Crystal	Symmetry	Method	Heat of formation [eV per atom]
Zn7TlInGe7As16	P1	HSE06 hybrid DFT	-0.20
nickel vanadium oxide (Ni₆V₂O₉)	P3̄1m, no. 162	PBE0	-1.84
copper nickel telluride (Cu₂Ni₈Te₉)	P4, no. 75	r2SCAN meta-GGA	-0.02
MoTi₃SiB₇	Cmcm, no. 63	r2SCAN meta-GGA	-0.92